InCrCl4 in C2/c, #15; r²SCAN+U+rVV10; energy above the convex hull: 61 meV/atom; D_calc: 3.27 g cm⁻³
SrPt5Ge2 in Immm; r²SCAN; nearest-neighbour bond length d(Pt–Ge): 2.42 Å; nearest-neighbour bond length d(Sr–Ge): 3.19 Å
IrGa2 in Pnma, #62; r²SCAN; nearest-neighbour bond length d(Ir–Ga): 2.54 Å
Sr4IrAu in P4/mmm; r²SCAN; 5d orbital population per Ir atom (occupied states): 9.0; occupied Ir 5d band center relative to the Fermi level: -1.63 eV; 5d orbital population per Au atom (occupied states): 9.9; occupied Au 5d band center relative to the Fermi level: -4.87 eV
TlMoO2F3 in Imma, #74; HSE06; computed minimum direct energy gap: 4.49 eV; computed band gap with SOC: 4.31 eV; computed direct gap E_g,dir with spin-orbit coupling included: 4.45 eV
Sc3Hf3NbN8 in R-3m; r²SCAN; reflection dip wavelength λ_dip: 670 nm; R_min at the reflectivity dip: 4 %
AgMn2S4 in Fd-3m, #227; r²SCAN; local magnetic moment on Ag: -0.07 μ_B; local magnetic moment on Mn: 3.57 μ_B; local magnetic moment on S: -0.13 μ_B
Bi2Cu2InO4S2 in I4/mmm, #139; r²SCAN+rVV10; 5s orbital population per In atom (occupied states): 0.6; occupied In 5s band center relative to the Fermi level: -6.11 eV; 5p orbital population per In atom (occupied states): 0.7; occupied In 5p band center relative to the Fermi level: -4.54 eV; 2p orbital population per O atom (occupied states): 4.9; occupied O 2p band center relative to the Fermi level: -3.64 eV
La4SnPSe2 in P2/m, #10; r²SCAN+rVV10; occupied Sn 5p band center relative to the Fermi level: -1.25 eV; 3p orbital population per P atom (occupied states): 3.8; occupied P 3p band center relative to the Fermi level: -2.48 eV; 4p orbital population per Se atom (occupied states): 4.5; occupied Se 4p band center relative to the Fermi level: -4.02 eV
Zr3AgGa3 in C2/m, #12; r²SCAN; 46 component of the elastic stiffness tensor in Voigt notation: 2.8 GPa
Co2PdPt9 in P4/mmm, #123; r²SCAN; average Bader charge of Co: 0.79 e; average Bader charge of Pd: 0.16 e; average Bader charge of Pt: -0.19 e
K3In2Bi2 in Immm, #71; r²SCAN+rVV10; ⟨V_Bader⟩(K): 25.1 Å3; ⟨V_Bader⟩(In): 38.2 Å3; ⟨V_Bader⟩(Bi): 60.5 Å3